rev-vdW-DF2 predicts that the reaction HCOOH* → COOH* + H* on Ru(0001) precovered with 2.9 TMM per nm² (1.02 nm² cell, tmm: trimethylenemethane) (remark: not checked against measurements) has a ΔE_rxn (species adsorbed separately) of -0.47 eV.
ωB97M-V/SMD//B3LYP-D4 predicts that the breaking of the Ga-N bond in a cluster model of GaN, GaF2(H2O)-NHGa(OH)2(H2O), on reaction with OH⁻ in the aqueous phase (3 further explicit waters, etchant at 1 mol/L, hydrolysis) (remark: this method missed its lab check; the metal has fewer neighbors than in many solids, so may react far more easily than its film; the metal may hold too few waters; ωB97M-V's barriers on metals are below measured ones; forms with a further bridge, which can be much lower, were left out) has a Gibbs free energy barrier at 25 °C (largest rise from the reactants or any preceding minimum) of 52.6 kJ/mol and a log10 of the Eyring rate constant per bond (s⁻¹) at 25 °C and 1 M etchant of 3.6.
HSE predicts that Se on P's site next to a vacancy of P in zinc-blende InP (space group F-43m) (charge +1, spin 1/2, about C1 symmetry, nucleus: In with 3 P at 2.56 to 2.62 Å and 1 In at 3.29 Å, 4.1 Å from the atom with the most spin) (remark: this charge is never the stable one) has a ∫(ρ↑ − ρ↓) dV over the atom's Voronoi cell of 0.191 electrons, a net s-electron spin within the atom's projector augmented-wave sphere of 0.058 electrons, a l = 1 component of the spin population in the atom's PAW sphere of 0.094 electrons and a N_d↑ − N_d↓ in the atom's PAW sphere of 0.003 electrons.
LAK on r2SCAN geometries gives a Ga atom (bonded to 4 O; 3.06 Å from the defect) at interstitial H (charge +1; as a hydroxyl; nearest metals Ga at 2.2 Å, Ga at 2.4 Å, Ga at 2.6 Å, Ga at 3.1 Å and Zn at 3.3 Å) in a-Ga-Zn-O (cation ratio Ga:Zn = 2:1) (remark: such values missed their lab check; a learned potential made the glass) a nuclear quadrupole coupling constant C_Q of ⁷¹Ga of -15.3 MHz.